- amorphous ternary oxide containing gallium and zinc in a mole ratio of 5 to 1, O atom (bonded to 2 Ga and 1 Zn; 2.88 Å from the defect) at interstitial H (charge -1; as H on metal; nearest metals Ga at 1.5 Å, Ga at 2.0 Å, Ga at 3.2 Å, Zn at 3.3 Å and Ga at 3.6 Å): HSE06 on r2SCAN geometries (remark: such values missed their lab check; a learned potential made the glass; usually not the lowest form at this charge; includes a lasting rearrangement of the glass) ¹⁷O quadrupole coupling constant (C_Q) 4.53 MHz
- a-InGaZnO4 obtained at a quenching rate of 3 K ps⁻¹, Zn atom (bonded to 4 O; 2.54 Å from the defect) at interstitial H (charge +1; as a hydroxyl; nearest metals Zn at 2.4 Å, Zn at 2.5 Å, In at 2.7 Å, Ga at 2.7 Å and Zn at 2.8 Å): LAK on r2SCAN geometries (remark: such values missed their lab check; a learned potential made the glass; includes a lasting rearrangement of the glass) ⁶⁷Zn C_Q -16.2 MHz
- clean Cu(111) surface, reaction [C2HN3]H* + RuO4 → [C2HN3]ORuO2(OH)* at a full inhibitor layer of 1,2,4-triazole (bound by triazole → C2H2N3* + ½ H2; 5.4 per nm²), 1.48 nm² cell: r2SCAN+rVV10 (remark: not checked against measurements; from a constrained structure, not a true saddle) ΔE‡ relative to the separated reactants 0.77 eV, Ea from the adsorbed state 1.26 eV
- elementary step SiCl3N(CH3)2* + * → SiCl2N(CH3)2* + Cl* on Mo3Si(110) with Si termination: RPBE//rev-vdW-DF2 transition-state energy relative to the gas-phase reactant 1.16 eV
- the gas-phase dissociation Rh(SiH3)(CO)2⁺ → Rh(SiH3)(CO) + CO⁺: ωB97M-V//ωB97X-D3(BJ) (remark: not checked against measurements) 0 K dissociation energy 7.94 eV
- V_O with 2 added H near the m-HfO2(001)/a-SiO2 interface, 0.5 Å into the monoclinic HfO2 from interface 2: HSE06 (remark: one site in one model; includes a wider rearrangement of the stack; not checked against measurements) binding energy (positive if bound) relative to 2 separate atoms of interstitial H 3.2 Å into the amorphous SiO2 (Fermi level at the CBM of monoclinic HfO2) 1.48 eV
- tetragonal (P42/nmc) ZrO2 with Ga on 6.25% of the cation sites and compensating vacancies on 1.56% of the O sites, clamped to the polar phase's (111) plane at -3% biaxial strain, in its own lowest orientation, one quasi-random Zr30Ga2O63 cell: r2SCAN+rVV10 (remark: not checked against measurements; the tetragonal cell is distorted, and is tetragonal only on average) smallest of the three pseudocubic lattice parameters 5.057 Å, intermediate axis length of the pseudocubic unit cell 5.068 Å, pseudocubic long-axis length 5.228 Å
- Ru(10-15) with adsorbed NH: rev-vdW-DF2 Bader charge on the adsorbate (net) -0.65 e, ΔΦ_ads at an area of 1.35 nm² per adsorbate -0.16 eV, highest harmonic vibrational frequency of the adsorbate 3376 cm⁻¹
- 4H-SiC [P6_3mc], substitutional Ir on the Si site (IrSi), on the 2b site with 4 C neighbours at a mean 1.89 Å: HSE06 nearest-neighbor Ir-C distance (charge state +1) 1.96 Å, off-center displacement of Ir (charge state +1) 0.02 Å, nearest-neighbor Ir-C distance (charge state 0) 1.99 Å, off-center displacement of Ir (charge state 0) 0.03 Å, nearest-neighbor Ir-C distance (charge state -1) 2.01 Å, off-center displacement of Ir (charge state -1) 0.02 Å
- anatase polymorph of TiO2 with substitution of 1 Ti by Ta and 1 O by N in every 16 formula units, lowest arrangement found, stress-free, space group Pm, the ideal anatase cell's axes a ≤ b: LDA (remark: the same calculation in r2SCAN+rVV10 missed its lab check) soft-mode frequency along the a axis 242 cm⁻¹, soft-mode wavenumber along b 237 cm⁻¹, soft-mode wavenumber along c 339 cm⁻¹, soft-mode fraction of the ionic dielectric constant along a 0.63, soft-mode fraction of the ionic dielectric constant along b 0.60, c-axis soft-mode contribution normalized to the c-axis ionic dielectric constant 0.52
- amorphous Ta2O5 surface with an OH density of 4.7 nm⁻², reaction [C4H9O3P]H* + Hf(NMe2)4 → [C4H9O3P]Hf(NMe2)3* + HNMe2 (Hf(NMe2)4 = tetrakis(dimethylamido)hafnium) at a full inhibitor layer of butylphosphonic acid (bound by BuPO3H2 + OH* → PC4H10O3* + H2O; 4.7 per nm²), 1.27 nm² cell, gas at 10 Pa: transition-state theory on r2SCAN+rVV10 (remark: not checked against measurements; an unconfirmed saddle; one patch of a glass that a learned potential made; the slab has a lower form; with estimated vibrations) Arrhenius activation energy at 250 °C, relative to the adsorbed state 0.93 eV, base-10 logarithm of the Arrhenius A factor for reaction from the adsorbed precursor state in s⁻¹ at 250 °C 10.9, lg(k/s⁻¹) for the reaction starting from the adsorbed state, 250 °C 1.9, base-10 logarithm of the reactive sticking coefficient, 250 °C -11.6
- amorphous In-Ga-Zn oxide (In:Ga:Zn = 1:1:2), O atom (bonded to 1 Ga and 2 Zn at 1.81 to 2.05 Å), defect-free, quenched sample 3: HSE06 on r2SCAN geometries (remark: such values missed their lab check; a learned potential made the glass) ¹⁷O quadrupole coupling constant (C_Q) -3.49 MHz
- polar Pca2₁ phase of Hf0.5Zr0.5O2 with 18.8 cat.% Ce, stress-free, one quasi-random Hf13Zr13Ce6O64 cell, uniform polarization reversal with oxygen crossing the cation planes, through Pbcm: HSE06 on r2SCAN+rVV10 geometries (remark: not checked against measurements) switching barrier Eb 164.6 meV per formula unit
- reaction Mo((CH3)3CNH)((CH3)3CN)(NH2)* → Mo((CH3)3CNH)((CH3)3CN)(NH)* + H* on Mo/N-terminated β-Mo2N(001): harmonic transition-state theory on rev-vdW-DF2 (remark: this method missed its lab check on barriers; the program warned about an electronic state) log10 kf(200 °C) in s⁻¹ 3.7, log10 kf(300 °C) in s⁻¹ 5.6, log10 kf(400 °C) in s⁻¹ 6.9
- gaseous In(O)Me⁺, doublet, cation of: methyloxoindium: ωB97X-D3(BJ) q_Hirshfeld(In) 1.06 e, q_Hirshfeld(O) -0.18 e, methyl ligand Hirshfeld charge q(Me) 0.11 e, Hirshfeld spin on In 0.05, Hirshfeld spin on O 0.97, Hirshfeld spin population on CH₃ -0.02
- OH-terminated amorphous SiO2 (4.1 OH nm⁻²), etch step (*O)3SiF + PF3(g) → (*O)2SiF2 + *OPF2 (PF3 breaking the Si-O back bond), at the Si that starts bonded to F at 1.58, O at 1.60, O at 1.61 and O at 1.63 Å, whose 1.63 Å bond breaks, 1.45 nm² cell: transition-state theory on HSE06-D3(BJ)//r2SCAN+rVV10 (remark: r2SCAN+rVV10 missed its lab check on barriers; one patch of a glass that a learned potential made; one site of one small amorphous model; the reference surface relaxed to a lower form; the surface is metastable, as it has a lower form) log10(r/s⁻¹) for barrier crossing per vacant site from the gas at 1 Torr and 25 °C -29.6, log10(r/s⁻¹) for barrier crossing per vacant site from the gas at 1 Torr and 250 °C -16.7, log10(r/s⁻¹) for barrier crossing per vacant site from the gas at 1 Torr and 600 °C -9.6, decadic logarithm of the barrier-crossing rate constant in s⁻¹ from the adsorbed state at 25 °C -25.5, decadic logarithm of the barrier-crossing rate constant in s⁻¹ from the adsorbed state at 250 °C -9.9, decadic logarithm of the barrier-crossing rate constant in s⁻¹ from the adsorbed state at 600 °C -1.6